First-principles data

Ag<sub>5</sub>CuAl<sub>4</sub> intermetallic (Pm, #6)
functional: LDA
density of states N(E) averaged over approximately E<sub>F</sub> ± 0.4 eV: 0.263 states/eV per atom

HfAuIn intermetallic (Cmcm, #63), Cu on the Au site (Cu<sub>Au</sub>), 1/10 substitution
functional: BLYP
density of states N(E) averaged over approximately E<sub>F</sub> ± 0.4 eV: 0.398 states/eV per atom